Calculated properties

amorphous InGaZnO4 with a low mass density of 4.75 g cm⁻³, O atom (bonded to 1 In and 2 Zn; 3.27 Å from the defect) at an O vacancy holding one H (charge +1; as H on metal; the missing O was bonded to 2 In and 1 Ga; nearest metals Ga at 1.9 Å, In at 2.4 Å, In at 2.9 Å, Zn at 3.3 Å and Zn at 4.0 Å) by r2SCAN (remark: such values missed their lab check; a learned potential made the glass) => oxygen-17 quadrupolar coupling C_Q 5.82 MHz, electric field gradient asymmetry parameter 0.37